* MoWS3Se, 2D sheet, -1% uniaxial strain in its plane, at right angles to a shortest lattice vector: hybrid DFT (HSE06) effective mass of electrons 0.38 m0
* InAl2AsSb2 (space group Cm): DFT-PBEsol V/N 28.6 A^3/atom
* rhombohedral ZrCoO3 (space group #148): DFT (r2SCAN) effective mass of electrons 2.32 m0
* orthorhombic CuCo5Ni2 (space group #65): EAM (force field) shear modulus (VRH average) 68.17 GPa, VRH-averaged elastic modulus E 180.8 GPa, Poisson's ratio (Voigt–Reuss–Hill average) 0.326, longitudinal sound speed in the polycrystalline material 5.466 km/s, transverse sound velocity v_t of the polycrystalline aggregate 2.777 km/s, Θ_D (elastic) 414.5 K
* Hf2CoCu3Al2 (space group P3m1): hybrid DFT (HSE06) (remark: doubtful: it includes the strain energy of another functional's geometry) ΔH_f -0.29 eV atom⁻¹
* tetragonal SiH8 (space group #119): vdW-DF-C09 minimum optical phonon frequency ω_min at the Γ point (imaginary modes negative) 58.76 cm^-1
* tetragonal RuMn4Nb5 (space group #123): PBEsol+DMFT maximum dynamically screened moment of a d shell in the paramagnetic state 0.189 μB, largest instantaneous d-shell magnetic moment 1.831 μB, quasiparticle mass enhancement 1/Z 1.228
* tetragonal GaCo2Ir2Mn2Si (space group #115), +1.5% biaxial strain in the (001) plane: HISS near-Fermi-level density of states (DOS, window half-width ≈ 0.2 eV) 0.339 states/eV per atom, spin polarization near the Fermi level -17.98 %, highest spin moment of any atom 4.064 μB, strain energy E_s 4.317 meV per atom, average in-plane stress (tensile positive) 3.288 GPa
* tetragonal PbRhIrSc3 (space group #139), I4/mmm order with 100% unlike pairs: BEEF-vdW near-Fermi-level density of states (DOS, window half-width ≈ 0.4 eV) 0.602 states/eV per atom
* monoclinic Ag6Au2Ti (space group #12): MACE-MPA-0 (machine-learned potential) shear modulus (VRH average) 25.62 GPa, VRH-averaged elastic modulus E 70.25 GPa, Poisson's ratio (Voigt–Reuss–Hill average) 0.371, longitudinal sound speed in the polycrystalline material 3.326 km/s, transverse sound velocity v_t of the polycrystalline aggregate 1.507 km/s, Θ_D (elastic) 193.7 K
* orthorhombic CdGe2ZnO4 (space group #44), on the lattice of CdSn2ZnO4: hybrid DFT (HSE06) calculated min. direct gap 2.134 eV
* hexagonal molybdenum monocarbide (space group #194), on the lattice of MoN: hybrid DFT (HSE06) near-Fermi-level density of states (DOS, window half-width ≈ 0.4 eV) 0.264 states/eV per atom, shear modulus (VRH average) 245.1 GPa, VRH-averaged elastic modulus E 622.2 GPa, Poisson's ratio (Voigt–Reuss–Hill average) 0.269, longitudinal sound speed in the polycrystalline material 9.225 km/s, transverse sound velocity v_t of the polycrystalline aggregate 5.184 km/s; vs lab value: unstrained MoC (hexagonal): Poisson's ratio = 0.204